DFT results

Q: What does MACE-MPA-0 (machine-learned potential) give for tetragonal TiHfSb in I4mm (remark: without LO-TO splitting)?
A: The highest Γ-point phonon frequency is 198 cm⁻¹.

Task: estimate the rMS-RPBEl result for cubic LuNi4Sn in F-43m.
Answer: computed band gap 0.00 eV

Task: estimate the optB88-vdW result for hexagonal Hf4AuC2S in P-6m2.
Answer: formation enthalpy -1.15 eV per atom

Task: estimate the PET-OMAD-S (machine-learned potential) result for rhombohedral CdGaSbTe in R3m.
Answer: elastic stiffness coefficient c44 18.58 GPa, Poisson's ratio (Hill) 0.283, longitudinal acoustic velocity (polycrystalline average) 3.471 km/s, isotropic aggregate VS 1.910 km/s and Debye temperature ΘD from the average sound velocity 201.2 K

Q: What does SCAN+rVV10 give for tetragonal Al3P2As in P-4m2?
A: The formation enthalpy is -0.68 eV per atom.

Task: estimate the r2SCAN result for rhombohedral In4AlAs3Sb2 in R3m (+0.75% isotropic strain within the (0001) plane).
Answer: out-of-plane strain normal to (0001) -0.422 %

Task: estimate the rev-vdW-DF2 result for tetragonal ZrNbSi2As2 in P4mm.
Answer: cell volume per atom 17.3 Å3/atom

Task: estimate the r2SCAN+D3(BJ) result for trigonal Pt3SSe2Te3 in P3m1.
Answer: a-axis length 3.869 angstrom, unit cell dimension c 15.54 angstrom, crystal density 9.545 g/cc, average distance from each atom to its closest neighbor 2.579 angstrom, min. Te–1NN distance 2.623 angstrom and maximum first-shell bond length around tellurium 2.640 angstrom